Simulation summary

With DFT-PBEsol, we obtain for trigonal Si2CGe (P3m1, trigonal) a lattice constant a of 3.444 Å, a length of lattice vector c of 17.64 Å, a ρ of 3.872 g/cm³, a mean distance to the closest neighbouring atom of 2.050 Å, a minimum first-shell distance around Ge of 2.262 Å and a longest center-to-vertex distance in the Ge coordination polyhedron of 2.382 Å.